First-principles data

| Crystal | Symmetry | System | Functional | Result |
|---|---|---|---|---|
| IrGaAl$_{2}$ | Cmcm | with the lattice vectors of CoGaAl$_{2}$ | GGA-PBEsol | electron-phonon resistivity at 300 K 25.0 μΩ cm |
| TiNi$_{2}$Si | P6$_{3}$/mmc | - | HSE06 | electronic DOS in a window of about ±0.2 eV centered on the Fermi energy 0.495 states/eV per atom |